The C–F complex (C<sub>O</sub>–F<sub>O</sub>) in α-quartz silica in P3<sub>2</sub>21, #154 (spin state with total moment 0 μB for defect charge +1 and 1 μB for defect charge 0) was studied in r2SCAN (remark: such barriers missed their lab check, and real ones can be far lower), where its classical capture barrier from the configuration-coordinate curves (hole capture at charge 0) equals 0.02 eV and its Marcus capture barrier (hole capture at charge 0) equals 0.03 eV. Within HSE06 on r2SCAN geometries, an O atom (bonded to 1 In and 3 Zn; 3.68 Å from the defect) at interstitial H (charge +1; as a hydroxyl; nearest metals Zn at 2.3 Å, Zn at 2.5 Å, In at 2.6 Å, In at 2.9 Å and Zn at 2.9 Å) in indium zinc oxide (amorphous, 1 In per 3 Zn) (remark: such values missed their lab check; a learned potential made the glass; includes a lasting rearrangement of the glass) is found to have a quadrupole coupling C_Q of ¹⁷O of 3.63 MHz. the gas-phase ion-pair formation e⁻ + MgH(NEt2) → Mg(NEt2)⁺ (rearranged) + H⁻ + e⁻ was studied in ωB97M-V//ωB97X-D3(BJ) (remark: not checked against measurements), where its thermochemical threshold energy at 0 K equals 8.84 eV. Si on Al's site next to interstitial O in α-Al2O3 in R-3c (charge -3, atom: Al with 6 O at 1.92 to 2.26 Å and 1 Si at 2.40 Å, 2.4 Å from the defect) was studied in r2SCAN ΔSCF (remark: such values missed their lab check, which had only other elements), where its core-level Al 2p binding-energy shift (relative to the perfect crystal) equals -1.35 eV, its initial-state part of the Al 2p shift (relative to the perfect crystal) equals -0.97 eV and its final-state (screening) part of the Al 2p shift (relative to the perfect crystal) equals -0.38 eV. Within r2SCAN+rVV10 with HSE06 band edges, La on Ge's site in Ge4SeS3 in P-1 (an ordered alloy, on the 2i site with 3 S neighbours at a mean 2.44 Å) (remark: a further charge may be stable; this method missed its lab check) is found to have a highest stable charge of 1 e and a lowest stable charge of 0.00 e. the transition state of the gas-phase protolysis MoO(OH)Cl3 + H2O → MoO(OH)2Cl2 + HCl (singlet path) was studied in ωB97X-D3(BJ), where its H-Cl distance (forming bond) equals 1.47 Å and its H-Cl Mayer bond order (forming bond) equals 0.62. Within HSE06, a substitutional Mn impurity at the Ga site in GaAl<sub>7</sub>N<sub>8</sub> in Cm, #8 (ordered alloy, elemental reference states for all atomic chemical potentials) (remark: a hybrid suits this metal reservoir poorly; not checked against measurements) is found to have a formation energy with Fermi level in mid gap of 0.71 eV, a most stable charge with Fermi level in mid gap of -1 e, a formation energy with Fermi level at valence band top (charge +2) of -0.82 eV, a formation energy with Fermi level at valence band top (charge +1) of -0.14 eV, a formation energy with Fermi level at valence band top (charge 0) of 1.09 eV and a formation energy with Fermi level at valence band top (charge -1) of 3.33 eV. The reaction O-Zr(C5H5)(NMe2)2* + H2O → O-Zr(C5H5)(NMe2)(OH)* + HNMe2 (co-reactant's ligand exchange; following O-H* + ZrCp(NMe2)3 → O-Zr(C5H5)(NMe2)2* + HNMe2; the grafted Zr is bonded to two O and one OH of the surface) on hydroxylated ZrO<sub>2</sub>(001) of the monoclinic phase, with 7.5 bridging OH groups per nm² (simulation box cross-sectional area: 1.07 nm2) was studied in r2SCAN+rVV10 (remark: so low a frequency is only rough), where its lower bound on the transition state's imaginary frequency equals 144 cm-1. Ga on Hf's site next to interstitial H in HfZrO4 in Pc (polar orthorhombic phase, Hf and Zr in alternate (001) planes, charge -1, spin 1/2, about C1 symmetry, nucleus: O with 1 Ga at 1.99 Å, 2 Zr at 2.17 to 2.21 Å and 1 Hf at 2.23 Å, 1.99 Å from the atom with the most spin) was studied in PBEsol on HSE06 geometries (remark: this charge is never the stable one; the sign means little, as η is near 1), where its quadrupole coupling eQVzz/h of ¹⁷O equals -1.56 MHz. An O atom (bonded to 2 Ga and 2 Zn; 2.63 Å from the defect) at interstitial H (charge -1; as H on metal; nearest metals Ga at 1.6 Å, Zn at 2.3 Å, Zn at 2.4 Å, Ga at 2.7 Å and Zn at 3.1 Å) in amorphous 1:3:2 indium-gallium-zinc oxide was studied in LAK on r2SCAN geometries (remark: such values missed their lab check; a learned potential made the glass; usually not the lowest form at this charge), where its quadrupole coupling C_Q of ¹⁷O equals 3.06 MHz. layered hexagonal (held flat) GaN with Li on 12.5% of the cation sites and Ta on 12.5% of the cation sites (stress-free, one quasi-random Ga36Li6Ta6N48 cell) was studied in r2SCAN (remark: not checked against measurements), where its energy relative to the wurtzite phase equals 204.3 meV per formula unit. The reaction Al-O + H2 → Al-H + H-O of one molecule with one Al-O bond in amorphous Zr2Al2O7 (at one 1.83 Å bond picked as typical, with the attacked Al bonded to 5 O, and the leaving O to 2 Al and 1 Zr at angles of 105° and 152° to the bond) was studied in r2SCAN+rVV10 (remark: this method missed its lab check on reaction energies; a learned potential made the glass; other bonds change too; the search is unsure in glasses with a metal), where its reaction energy (from the free gas and the empty glass, negative if favourable) equals 1.50 eV. low-density a-InGaZnO<sub>4</sub> (5.24 g/cm³) with interstitial O (averaged over sites) was studied in DD-PBE0 (remark: a learned potential made the glass; not checked against measurements; it may sooner change its charge at most sites; a lower hop is often missed), where its lowest single-hop barrier (charge 0, the O-O bond passes to another pair of O) equals 1.59 eV. A Ga atom (neighbours O at 1.92, 2.00, 2.02 and 2.04 Å; H at 1.60 Å; nearest metal Ga at 2.91 Å; 1.6 Å from the defect) at an O vacancy holding one H (charge +1; as H on metal; the missing O was bonded to 1 In and 2 Ga; nearest metals Ga at 2.1 Å, In at 2.5 Å, Ga at 2.6 Å, Ga at 3.2 Å and Ga at 3.4 Å) in amorphous In-Ga-Zn oxide (In:Ga:Zn = 1:4:1) was studied in r2SCAN (remark: not checked against measurements; a learned potential made the glass; without the cell's charged background, about 0.2 eV higher per unit of positive charge; with the core hole its sign may differ), where its initial-state Ga 1s binding-energy shift (relative to its element's mean in the defect-free film) equals 0.11 eV and its initial-state Ga 1s binding-energy shift (relative to the same atom without the defect) equals 0.15 eV. Within r2SCAN, the Al–Al complex (Al<sub>Ga</sub>–Al<sub>Ga</sub>) in monoclinic gallium(III) oxide (0 charge state, on the gallium site with 6 oxygen neighbors between 1.94 and 2.08 Å) (remark: such values missed their lab check) is found to have an initial-state O 1s binding-energy shift from the perfect crystal (mean over 2 atoms 1.3 Å from the defect's centre) of -0.21 eV, an initial-state O 1s binding-energy shift from the perfect crystal (mean over 2 atoms 2.3 Å from the defect's centre) of -0.18 eV, an initial-state O 1s binding-energy shift from the perfect crystal (mean over 2 atoms 2.5 Å from the defect's centre) of -0.06 eV and an initial-state O 1s binding-energy shift from the perfect crystal (mean over 4 atoms 3.1 Å from the defect's centre) of -0.14 eV. Within r2SCAN+rVV10, Hf(MeCp)2Me(OMe) adsorbed on bare Ru(0001) (non-dissociative adsorption, θ = 0.63 nm⁻²) (remark: partly dissociated, with a bond stretched by over 18%; at best metastable, as a reacted form is lower in r2SCAN+rVV10) is found to have a deformation energy of the surface of 0.41 eV, a deformation energy of the adsorbate of 4.37 eV, an interaction energy of the deformed adsorbate and surface of -7.12 eV and a nonlocal dispersion term of the adsorption energy of -1.53 eV. The Ga–S complex (Ga<sub>As</sub>–S<sub>As</sub>) in ZB gallium arsenide (lowest-energy configuration for each charge state) was studied in DD-r2SCAN, where its transition level above valence band (0/-1) equals 0.51 eV, its pressure coefficient of the transition level's height above the valence band (0/-1) equals 4 meV/GPa and its pressure coefficient of the transition level's depth below the conduction band (0/-1) equals 110 meV/GPa. An O atom (of a hydroxyl; neighbours In at 2.12 Å (which has 6 O), In at 2.18 Å (6 O); H at 1.007 Å; 1.01 Å from the defect) at interstitial H (charge -1; as a hydroxyl; nearest metals In at 2.5 Å, In at 2.7 Å, In at 2.8 Å, In at 2.8 Å and In at 3.1 Å) in amorphous In-Zn oxide (In:Zn = 1:1) was studied in r2SCAN (remark: not checked against measurements; a learned potential made the glass; it may ionize in a larger cell; metals trap two of the electrons, and in HSE06 such forms are almost never as stable as charge +1; without the cell's charged background, about 0.2 eV higher per unit of positive charge; with the core hole its sign may differ), where its initial-state O 1s binding-energy shift (relative to its element's mean in the defect-free film) equals 0.42 eV and its initial-state O 1s binding-energy shift (relative to the same atom without the defect) equals 0.09 eV. Within ωB97M-V/SMD//B3LYP-D4, the Si(OH)<sub>3</sub>-CH<sub>2</sub>F cluster (modelling a low-k film, as deposited or after a plasma) undergoing Si-C bond cleavage by F⁻ in water (3 additional explicit H₂O, etchant at 1 mol L⁻¹, associative reaction path) (remark: this method missed its lab check) is found to have an electronic energy of the reactant complex relative to the separated reactants of -63.7 kJ/mol, an electronic energy of the first transition state relative to the separated reactants (Si-F forms) of -42.5 kJ/mol, an electronic energy of the intermediate relative to the separated reactants (adduct) of -59.6 kJ/mol, an electronic energy of the second transition state relative to the separated reactants (Si-C breaks and H transfer) of 56.0 kJ/mol and an electronic energy of the product complex relative to the separated reactants of -149.7 kJ/mol. One H2 molecule in non-crystalline ZnSnO<sub>3</sub> was studied in rev-vdW-DF2 on r2SCAN+rVV10 geometries (remark: not checked against measurements; a learned potential made the glass; for the intact gas, which may also react with the glass; in some cells one of the path's saddles is unconfirmed, so the barrier may be too low, or a lower path may be missing, or the gas reacts beyond the saddle, or the energy may include a settling of the glass), where its barrier to permeation (highest point of the easiest path through the glass, relative to the free gas, median over 3 cells) equals 1.71 eV. Within r2SCAN+rVV10, polar o-phase (Pca21) HfO<sub>2</sub> containing uncompensated O vacancies at a site concentration of 3.12% (sharing the in-plane lattice of the polar phase's (111) film at +2% biaxial strain, in the orientation where its own energy is lowest, Hf<sub>32</sub>O<sub>62</sub> computational cell) is found to have an effective coordination number of Hf of 6.5, a mean bond length of Hf of 2.138 Å, an effective coordination number of O of 3.4 and a mean bond length of O of 2.138 Å. ReCl<sub>5</sub> + SiHCl<sub>3</sub> → Re(SiCl<sub>3</sub>)Cl<sub>4</sub> + HCl (silylation, gas phase) was studied in ωB97X-D3(BJ), where its Re-Cl distance (reacting bond in the first reactant) equals 2.29 Å, its Re-Cl Mayer bond order (reacting bond in the first reactant) equals 1.04, its Hirshfeld charge on the Re in the first reactant equals 0.46 e, its H-Si distance (reacting bond in the second reactant) equals 1.47 Å and its H-Si Mayer bond order (reacting bond in the second reactant) equals 0.94. Within PBEsol on HSE06 geometries, the C–Ti complex (C<sub>N</sub>–Ti<sub>Al</sub>) in wurtzite aluminum nitride (charge -1, spin 1/2, about Cs symmetry, nucleus: Al with 1 C at 1.89 Å and 3 N at 1.90 to 1.91 Å, 3.14 Å from the atom with the most spin, mean of 2 alike) (remark: the isotropic part lacks core polarization) is found to have an isotropic ²⁷Al hyperfine coupling a of 4.42 MHz and an axial ²⁷Al hyperfine coupling b (A∥ = a + 2b) of 1.10 MHz. The 14 O atoms (those within 4 Å of the defect) at interstitial H (charge -1; as H on metal; nearest metals In at 1.9 Å, In at 1.9 Å, In at 2.4 Å, In at 3.1 Å and In at 3.2 Å) in indium gallium oxide (amorphous, 3 In per 1 Ga) was studied in r2SCAN (remark: not checked against measurements; a learned potential made the glass; usually not the lowest form at this charge; without the cell's charged background, about 0.2 eV higher per unit of positive charge), where its mean initial-state O 1s binding-energy shift (relative to the same atoms without the defect) equals -0.18 eV.